amorphous form of InGaZnO₄, O atom (bonded to 1 In, 1 Ga and 2 Zn; to 1 In and 3 Zn without the defect; 3.86 Å from the defect) at an O vacancy (charge +2; the missing O was bonded to 2 In, 1 Ga and 1 Zn; nearest metals Ga at 2.1 Å, In at 2.4 Å, Zn at 2.6 Å, In at 2.8 Å and Zn at 3.2 Å)
functional: r2SCAN
remark: not checked against measurements; a learned potential made the glass; includes a lasting rearrangement of the glass; without the cell's charged background, about 0.2 eV higher per unit of positive charge; with the core hole its sign may differ
initial-state O 1s core-level binding energy shift relative to the O average in the defect-free film: -0.13 eV
initial-state O 1s core-level binding energy shift relative to the same atom in the defect-free structure: 0.09 eV